First-principles data

Y2RhSi2 (yttrium rhodium silicide) [P4/mbm] by GGA-PBEsol -> density of states within about 0.2 eV of the Fermi level 0.507 states/eV per atom
intermetallic ZrAg4, thin (110)-oriented layer, ≈14-Å-thick layer, film plane {210} in the underlying cubic frame by DFT-LDA -> calculated band gap 0.00 eV
tetragonal YNbO4 [I4_1/a], tellurium incorporated on the niobium sublattice, substituted fraction x = 1/10 by r²SCAN -> net spin moment of the cell 1 μB, largest spin moment on one atom 0.167 μB
intermetallic PdSn2 [Fm-3m], neutral antisite palladium on the tin sublattice, cell size N_atoms = 24 by DFT-LDA (remark: doubtful) -> density of states within about 0.4 eV of the Fermi level 0.454 states/eV per atom
(101) intermetallic MoPt5Cu4 surface [P4/mmm], 8.2 Å thick film by GGA-PBEsol -> work function 5.08 eV
In7P6As [R3m], cadmium incorporated on the indium sublattice (site 2 of 7), substituted fraction x = 1/21 by DFT-LDA (remark: doubtful: it includes the strain energy of another functional's geometry) -> substitution energy 0.97 eV
(110) intermetallic Fe5Ir surface [P4/mmm], 7.9 Å thick film by HSE (remark: doubtful: it includes the strain energy of another functional's geometry) -> surface energy 2.37 J/m2
intermetallic BaZnAl3 [I4mm] by SOGGA11 -> density of states within about 0.4 eV of the Fermi level 0.342 states/eV per atom
Sb2SnSe5 [P1], neutral antimony vacancy (site 1 of 2), cell size N_atoms = 32 by r2SCAN+D3(BJ) -> mean outward shift of the defect site's first shell of neighbours -0.549 Å, largest shift of a host atom 1.878 Å
SrCa2In2As4 (strontium calcium indium arsenide) [C2/m] by MS1 (remark: doubtful: it includes the strain energy of another functional's geometry) -> energy of mixing from Sr3In2As4 and Ca3In2As4 in the C2/m structure 6.074 meV/atom
Cu5Ge [Cmmm], (100) surface, 5.5 Å film by HISS -> work function 4.65 eV
H2MnOCl2 [Pnma] by HSE -> largest spin moment on one atom 4.408 μB
Mg2SiTe4 [I-42m], neutral silicon vacancy, 56-atom cell, μi = μi(pure element) by DFT-LDA (remark: doubtful: it includes the strain energy of another functional's geometry) -> defect formation energy 3.08 eV
(100) intermetallic Sc2Pt2In surface [P4/mbm], 11.3 Å thick film by GGA-PBEsol -> surface energy 1.62 J/m2
Cu3Sn [P63/mmc], Pt substituting for Cu, 16.7% Pt by r²SCAN -> lattice constant a 5.550 Å, lattice constant c 4.332 Å, mean distance from the doped site to its 12 nearest neighbours 2.747 Å, change in volume per atom 3.391 %
Fe2Pt5Pd5 [C2/m], Au substituting for Pt (next to 2 Fe, 7 Pd and 3 Pt), 1 in 15 by r2SCAN+rVV10 -> density of states within about 0.4 eV of the Fermi level 0.767 states/eV per atom, spin polarisation near the Fermi level -19.27 %, net spin moment of the cell 30.15 μB, largest spin moment on one atom 3.568 μB
intermetallic MgRh2Pt [P4/mmm], palladium incorporated on the rhodium sublattice, substituted fraction x = 1/16 by GGA-PBEsol -> density of states within about 0.4 eV of the Fermi level 0.858 states/eV per atom
Fe6Co2PdPtNi6 [Fmm2] by GGA-PBEsol -> net moment 1.49 μB/atom
ordered Ga0.75Al0.25As [Pmm2], neutral antisite aluminum on the arsenic sublattice (next to 2 Al and 2 Ga), cell size N_atoms = 32 by LAK (remark: doubtful: the moment doesn't fit the electron count, so bands are partly filled on this k-mesh) -> net spin moment of the cell 0.889 μB, largest spin moment on one atom 0.085 μB
Ca4MgIn3 [R-3m], Sn substituting for Mg, 1 in 4 by SevenNet-l3i5 (machine-learned potential) -> substitution energy -1.00 eV
CuCdAlTe3 (copper cadmium aluminum telluride) [Cm], mercury incorporated on the copper sublattice, substituted fraction x = 1/6 by r²SCAN -> lattice constant a 14.59 Å, lattice constant b 4.466 Å, lattice constant c 6.240 Å, mean distance from the doped site to its 4 nearest neighbours 2.853 Å, change in volume per atom 2.561 %
intermetallic Pd2Ag5 [C2/m] by r²SCAN -> volume 16.5 Å³/atom
Zr2TiN2 (zirconium titanium nitride) [C2/m], neutral antisite titanium on the zirconium sublattice (4-fold site), cell size N_atoms = 30 by r²SCAN -> density of states within about 0.4 eV of the Fermi level 0.427 states/eV per atom
intermetallic BaMg2AuAg [I4mm] by HSEsol -> calculated band gap 0.00 eV